Simulation summary

extra oxygen atom in an interstitial position near the boundary between HfO₂ (amorphous) and MoS₂ (monolayer), 0.0 Å into the monolayer MoS2 from interface 2, bonded to 1 Hf + 1 S at charge 0, bonded to 1 Hf + 1 S at charge -2 by HSE06+D3(BJ) (remark: one site in one model; a metastable level; includes a wider rearrangement of the stack; not converged with the cell's size; this method missed its lab check) -> optical charge transition level from -1 to -2 with respect to the VBM of single-layer MoS₂, positive upward 2.34 eV, E_rel (q: -1 → -2, after the vertical transition) 0.39 eV, optical charge transition level from -2 to -1 with respect to the VBM of single-layer MoS₂, positive upward 1.60 eV, E_rel (q: -2 → -1, after the vertical transition) 0.34 eV, total mass-weighted displacement, -1/-2 4.7 amu^½ Å
atomic O adlayer on the Si-terminated IrSi(011) surface, axes b < a < c, 10.2 O atoms/nm² by RPBE on rescaled rev-vdW-DF2 geometries (remark: the same calculation in rev-vdW-DF2 missed its lab check on pure metals; the layer reconstructs the surface, and other reconstructions may be lower) -> mean adsorption energy per O atom, O taken from gaseous H₂O minus H₂, negative if exothermic -0.23 eV
clean Si₀.₅Ge₀.₅(100)-p(2×2) with buckled dimers, etch step (*Ge)2(*SiF)GeF → the surface without it + GeF2(g) (GeF2 leaving, with its neighbour's F; once the site has reacted with 1 F2), 1.22 nm² cell by r2SCAN+rVV10 (remark: it's only for a move to another site; one random arrangement of the alloy; other bonds change too; the saddle covers only part of the step; the saddle may be that of another motion) -> zero point correction to the reaction barrier -0.08 eV
bare alpha-Al₂O₃ (1-102), surface Al atom (bonded to 5 O, and to O of the adsorbate; 0.2 Å below the adsorbate-free surface's top heavy atom) beside intact adsorbed MeOH, coverage 0.82 per nm² by r2SCAN+rVV10 -> smallest bond length d(Al–O) 1.79 angstrom, Al-O bond length (max) 2.03 angstrom, d(Al–O_ads) 1.91 angstrom
gaseous Cr(CO)5(NH3)⁻, in loosely held pieces, anion of: amminepentacarbonylchromium by ωB97M-V//ωB97X-D3(BJ) -> spin multiplicity of the ground state 2
a-InZnO (In:Zn = 5:1), 60 In atoms, defect-free, quenched sample 4 by r2SCAN (remark: not checked against measurements; a learned potential made the glass) -> mean initial-state In 1s BE shift of the 3 atoms with 4 O nearest neighbors (vs. the overall In mean) 0.39 eV, mean initial-state In 1s BE shift of the 22 atoms with 5 O nearest neighbors (vs. the overall In mean) 0.08 eV, mean initial-state In 1s BE shift of the 35 atoms with 6 O nearest neighbors (vs. the overall In mean) -0.09 eV
hydroxylated (101) face of α-cristobalite SiO₂ with 4.9 OH nm⁻² present as single silanols, band of the Si-O stretch of OH bonded to La and Si (mixed with the motion of the slab's own bonds; the higher in wavenumber of 2 such; one mode per cell) at the reacting site after the step La-O-H* + HfCl4 → La-O-HfCl3* + HCl (earlier: LaCp3 binds at O-H and loses Cp as CpH, then H2O replaces the grafted group's Cp with OH, releasing CpH (twice)), 1.6 nm² cell by r2SCAN+rVV10 (remark: not checked against measurements; the product may have lower forms) -> IR intensity per cell with the field normal to the surface 61 km/mol
a-InZnO (In:Zn = 1:1), O atom (bonded to 1 In and 2 Zn; 3.04 Å from the defect) at an O vacancy (charge +2; the missing O was bonded to 1 In and 2 Zn; nearest metals Zn at 2.0 Å, Zn at 2.1 Å, In at 2.2 Å, Zn at 3.4 Å and Zn at 3.6 Å) by r2SCAN (remark: such values missed their lab check; a learned potential made the glass) -> nuclear quadrupole coupling constant C_Q of ¹⁷O 4.45 MHz, quadrupolar asymmetry parameter η_Q 0.59